Computed values

We ran RPBE//rev-vdW-DF2 on the reaction MoO(Cp)* → Mo(Cp)* + O* on Mo(111) and found that its activation barrier from the adsorbed reactant is 0.35 eV.